DFT results

crystal; space group; system; theory; remark; result
hydroxylated α-cristobalite SiO2(101) (single silanols, 4.9 OH/nm²); -; "surface O atom (bonded to H and Si, and to Hf of the adsorbate; level with the adsorbate-free surface's top heavy atom) beside the adsorbed product of the step O-H* + Hf(NEt2)4 → O-Hf(NEt2)3* + HNEt2, coverage 0.61 × 10¹⁴ cm⁻²"; r2SCAN+rVV10; the product may have lower forms; "length of the O–H bond 0.97 Å; length of the O–Si bond 1.65 Å; O–Hf(ads) bond length 2.52 Å"
InGaZnO4 in a low-density amorphous state at 4.75 g/cm³; -; "O atom (bonded to 2 In, 1 Ga and 1 Zn; 2.50 Å from the defect) at an O vacancy (charge +2; the missing O was bonded to 1 In, 1 Ga and 2 Zn; nearest metals Zn at 2.0 Å, Ga at 2.1 Å, Zn at 2.1 Å, In at 2.9 Å and Zn at 3.1 Å)"; HSE06 on r2SCAN geometries; "such values missed their lab check; a learned potential made the glass; the sign means little, as η is near 1"; C_Q(¹⁷O) 1.68 MHz
gas-phase dissociative ionization e⁻ + IrMeF2 → IrF2⁺ + CH3 + 2 e⁻; -; -; ωB97M-V//ωB97X-D3(BJ); not checked against measurements; thermochemical threshold E_th(0 K) 13.05 eV
Mg-doped polar orthorhombic ZrO2 (Pca2₁) with Mg on 3.12% of cation sites and charge-compensating vacancies on 1.56% of O sites; -; stress-free cell, one SQS of composition Zr31MgO63, uniform +P to -P reversal, polar ↔ spacer layers; HSE06 on r2SCAN+rVV10 geometries; -; calculated bandgap energy (at the transition state) 5.37 eV
CH3⁻ + CH2 channel of dissociative attachment to C2H5 in the gas phase; -; parent molecule: ethyl radical; CCSD(T)//ωB97X-D3(BJ); not checked against measurements; thermochemical threshold E_th(0 K) 4.14 eV
first transition state in the aqueous cleavage of the Si-Si bond of SiH(SiH3)(OH)-SiH3 (a cluster model of silicon) by OH⁻; -; "3 further explicit waters, etchant at 1 mol/L, associative path; at this point: Si-O forms"; B3LYP-D4/C-PCM; -; "Si–Si(leaving group) distance 2.344 Å; abs(ν_imag) 127 1/cm; Si-O distance (forming bond) 2.382 Å; bond angle between the attacking and departing groups 78 degrees"
amorphous HfO2 with 6.7×10¹⁴ OH/cm²; -; "reaction MoCl5 → MoCl4* + Cl* at a full inhibitor layer of acetylacetone (enol) (bound by Hacac + OH* → C5H7O2* + H2O; 3.3 per nm²), less one molecule per cell,, lateral cell area: 1.19 nm²"; rev-vdW-DF2//r2SCAN+rVV10; "not checked against measurements; one patch of a glass that a learned potential made; other bonds change too"; ΔE, separated reactants → adsorbed products -1.39 eV
an isolated pair of neutral Ti and Sn atoms; -; lowest electronic state found, classical scattering by the repulsive part of the potential, by centre-of-mass energy; scalar-relativistic ωB97M-V; not checked against measurements; "momentum-transfer cross section at 100 eV 4.60 Å²; momentum-transfer cross section at 300 eV 2.76 Å²; momentum-transfer cross section at 1000 eV 1.43 Å²; momentum-transfer cross section at 3000 eV 0.735 Å²"
otherwise bare Si(001)-(2×1); -; "reaction BH* → B* + H* (decomposition of an adsorbed fragment; the group's H moves to a surface Si atom that is two bonds from its site) bridging the two atoms of one dimer (Si and Si), 2.36 nm² slab cell"; transition-state theory on r2SCAN+rVV10; this method missed its lab check on barriers; "lg(k/s⁻¹) at 400 °C 0.7; lg(k/s⁻¹) at 600 °C 3.5; lg(k/s⁻¹) at 800 °C 5.3; lg(k/s⁻¹) at 1000 °C 6.5"
aqueous [Ru(C2H3O2)(OH)(H2O)4]⁺; -; "octahedral, doublet, ligand bound by 1 carboxyl O; ligand, in any protonation state: acetate"; ωB97M-V/SMD//B3LYP-D4 with no outer waters; a structure keeps a stray imaginary mode; "WBI of the Ru–O bond to the ligand's carboxyl group 0.47; ruthenium–hydroxo Wiberg bond order (WBO) 0.77; lowest Ru–OH2 Wiberg bond index 0.27; maximum Ru–OH₂ Wiberg bond index 0.35"
non-crystalline SiBCN with 8 atom % H (represented by Si28B24N54C8H10); -; reaction B-N + HF → B-F + H-N of one molecule with one B-N bond, at one 1.45 Å bond picked for a low transition state and for a low product, with the attacked B bonded to 3 N, and the leaving N to 1 H and 2 B at angles of 104° and 118° to the bond; transition-state theory on r2SCAN+rVV10; "not checked against measurements; the glass is a bond-switching model; this glass's gap and easiest reactions may be those of defects; the highest of 2 saddles; the attacked bond doesn't fully break; no tunnelling or back reaction"; "intrinsic rate constant at 400 °C with the molecule in place at the bond (log10 of the value in s⁻¹) 11.2; decadic logarithm of the rate in s⁻¹, normalised per bond, with the dissolved molecules in equilibrium with 1 bar of gas at 400 °C 9.6; intrinsic rate constant at 900 °C with the molecule in place at the bond (log10 of the value in s⁻¹) 11.6; decadic logarithm of the rate in s⁻¹, normalised per bond, with the dissolved molecules in equilibrium with 1 bar of gas at 900 °C 7.8"
m-ZrO2(-111) hydroxylated with 4.5 bridging OH nm⁻²; -; "reaction O-H* + HfCl4 → O-HfCl3* + HCl at a full inhibitor layer of butylphosphonic acid (bound by BuPO3H2 + OH* → PC4H10O3* + H2O; 4.5 per nm²), cell footprint 1.33 nm², gas pressure set to 10 Pa"; transition-state theory on HSE06-D3(BJ)//r2SCAN+rVV10; "not checked against measurements; from a constrained structure, not a true saddle; the final products' energy is unknown; the reference layer relaxed to a lower form; with estimated vibrations"; "log10 of the net rate per site in s⁻¹ at 150 °C, ignoring competing reactions -43.8; log10 of the net rate per site in s⁻¹ at 250 °C, ignoring competing reactions -33.1; log10 of the net rate per site in s⁻¹ at 350 °C, ignoring competing reactions -27.3"
polar orthorhombic HfO2 (space group Pca2_1) with 6.25% of the cations replaced by Sc and 6.25% by Nb; -; zero external stress, random alloy modelled by one Hf28Sc2Nb2O64 SQS; DFT (LDA); not checked against measurements; "a 5.174 Å; b-axis length 4.965 Å; c 4.988 Å"
wurtzite gallium nitride; P6_3mc, no. 186; substitutional arsenic on the gallium site, charge state 0, orientational average; PBEsol (partly with r2SCAN force constants) + T-matrix and Boltzmann transport; the same calculation in r2SCAN missed its lab check; "k_L (300 K, defect conc. 1e17 cm⁻³) 224 W/(m·K); k_L (300 K, defect conc. 1e18 cm⁻³) 219 W/(m·K); κ_lat(300 K) at a defect concentration of 1×10¹⁹ cm⁻³ 187 W/(m·K); lattice thermal conductivity κ_L (300 K, 1e20 defects/cm³) 101 W/(m·K); k_L (300 K, defect conc. 1e21 cm⁻³) 37.1 W/(m·K)"
polar orthorhombic (Pca21) Hf0.5Zr0.5O2 with Y on 6.25% of the cation sites and compensating vacancies on 1.56% of the O sites; -; (111) film at -2% biaxial strain, one quasi-random Hf15Zr15Y2O63 cell, uniform polarization reversal through the tetragonal structure; DFT-PBEsol; not checked against measurements; "transition-state energy for polarization switching, relative to the initial polar state 41.2 meV per formula unit; reaction energy of polarization switching, E_final − E_initial, without dopant rearrangement 18.3 meV per formula unit; P_s along c (ΔP/2) 52.2 μC/cm2"
the first transition state in the aqueous cleavage of the Si-O bond of Si(OH)3-OC2H5 (a cluster model of deposited SiO2) by HF2⁻; -; "3 further explicit waters, etchant at 1 mol/L, associative path; at this point: Si-F forms and H transfer"; ωB97M-V/SMD//B3LYP-D4; -; "Wiberg bond index of the Si–O bond to the leaving group 0.63; IAO partial charge of the central Si 1.90 e; IAO charge on the leaving O -0.75 e; Wiberg bond order (WBO) of the forming silicon–fluorine bond 0.24"